Calculated properties

Hf(CH3) adsorbed on the Hf/N termination of HfN(100) by rev-vdW-DF2 → shortest Hf-N distance (adsorbate Hf, surface N) 2.08 angstrom, shortest Hf-Hf bond length at the adsorbate/surface interface 3.07 angstrom, shortest C-Hf distance (adsorbate C, surface Hf) 2.52 angstrom, d_Hf–C of the adsorbed species 2.22 angstrom, longest C-H bond length in the adsorbate 1.12 angstrom